Calculated properties

At the r2SCAN meta-GGA level, La6CoIr2Au [R3, No. 146] shows a 400–700 nm absorption cross section per volume of a sphere in water in the small-particle limit of 17 μm²/μm³ and a 700–1350 nm absorption cross section per volume of a sphere in water in the small-particle limit of 5.9 μm²/μm³. According to r2SCAN meta-GGA, LaRh4Sn [F-43m, No. 216] has a 400–700 nm absorption cross section per volume of a sphere in water in the small-particle limit of 16 μm²/μm³ and a 700–1350 nm absorption cross section per volume of a sphere in water in the small-particle limit of 3.0 μm²/μm³. According to r2SCAN meta-GGA, MgAg2Ga [P4/mmm, No. 123] has a 400–700 nm absorption cross section per volume of a sphere in water in the small-particle limit of 12 μm²/μm³ and a 700–1350 nm absorption cross section per volume of a sphere in water in the small-particle limit of 2.9 μm²/μm³. At the r2SCAN meta-GGA level, ZrTaNb [Imma, No. 74] shows a 400–700 nm absorption cross section per volume of a sphere in water in the small-particle limit of 9.5 μm²/μm³ and a 700–1350 nm absorption cross section per volume of a sphere in water in the small-particle limit of 4.5 μm²/μm³. According to r2SCAN meta-GGA, Ho2Zn17 [R-3m, No. 166] has a 400–700 nm absorption cross section per volume of a sphere in water in the small-particle limit of 8.8 μm²/μm³ and a 700–1350 nm absorption cross section per volume of a sphere in water in the small-particle limit of 4.3 μm²/μm³. According to r2SCAN+rVV10, Sr3CaY3Te8 [R-3m, No. 166] has a 400–700 nm absorption cross section per volume of a sphere in water in the small-particle limit of 2.5 μm²/μm³ and a 700–1350 nm absorption cross section per volume of a sphere in water in the small-particle limit of 2.0 μm²/μm³. At the r2SCAN meta-GGA level, Ni3Pd2Ga8 [Cmmm, No. 65] shows a 400–700 nm absorption cross section per volume of a sphere in water in the small-particle limit of 20 μm²/μm³ and a 700–1350 nm absorption cross section per volume of a sphere in water in the small-particle limit of 4.2 μm²/μm³. At the r2SCAN meta-GGA level, Rh3IrGe4 [Pm, No. 6] shows a 400–700 nm absorption cross section per volume of a sphere in water in the small-particle limit of 11 μm²/μm³ and a 700–1350 nm absorption cross section per volume of a sphere in water in the small-particle limit of 5.3 μm²/μm³. According to r2SCAN meta-GGA, CuSc2SeS3 [R-3m] has a 400–700 nm absorption cross section per volume of a sphere in water in the small-particle limit of 6.6 μm²/μm³ and a 700–1350 nm absorption cross section per volume of a sphere in water in the small-particle limit of 18 μm²/μm³. At the r2SCAN meta-GGA level, Y3RhGa3Si2 [P-62m, No. 189] shows a 400–700 nm absorption cross section per volume of a sphere in water in the small-particle limit of 9.9 μm²/μm³ and a 700–1350 nm absorption cross section per volume of a sphere in water in the small-particle limit of 3.1 μm²/μm³. According to r2SCAN meta-GGA, Ca2Ga2Si [C2/m, No. 12] has a 400–700 nm absorption cross section per volume of a sphere in water in the small-particle limit of 15 μm²/μm³ and a 700–1350 nm absorption cross section per volume of a sphere in water in the small-particle limit of 6.9 μm²/μm³. At the r2SCAN meta-GGA level, La6CS5 [C2/m, No. 12] shows a 400–700 nm absorption cross section per volume of a sphere in water in the small-particle limit of 18 μm²/μm³ and a 700–1350 nm absorption cross section per volume of a sphere in water in the small-particle limit of 28 μm²/μm³. At the r2SCAN meta-GGA level, Sr2Pt4GaAs3 [P-4m2, No. 115] shows a 400–700 nm absorption cross section per volume of a sphere in water in the small-particle limit of 25 μm²/μm³ and a 700–1350 nm absorption cross section per volume of a sphere in water in the small-particle limit of 7.5 μm²/μm³. At the r2SCAN+rVV10 level, CuRhTe4 [P2/m] shows a 400–700 nm absorption cross section per volume of a sphere in water in the small-particle limit of 16 μm²/μm³ and a 700–1350 nm absorption cross section per volume of a sphere in water in the small-particle limit of 4.0 μm²/μm³. At the r2SCAN meta-GGA level, LaInSn6 [P4/mmm, No. 123] shows a 400–700 nm absorption cross section per volume of a sphere in water in the small-particle limit of 8.4 μm²/μm³ and a 700–1350 nm absorption cross section per volume of a sphere in water in the small-particle limit of 2.0 μm²/μm³. According to r2SCAN meta-GGA, V4Mn3Ga [Pmmm, No. 47] has a 400–700 nm absorption cross section per volume of a sphere in water in the small-particle limit of 11 μm²/μm³ and a 700–1350 nm absorption cross section per volume of a sphere in water in the small-particle limit of 6.1 μm²/μm³.